First-principles data

## heavily N-doped diamond (Fd-3m, doping concentration 5.5 × 10²¹ cm⁻³, 3.12% of C lattice sites), periodic dopant array, charge state q = 0, cell fixed to the undoped r2SCAN lattice, local symmetry 3m, no SOC
HSE06 on r2SCAN geometries results
remark: not checked against measurements; one dopant per cell can't show mixed charge states
number of itinerant carriers in the host bands per dopant: 0.00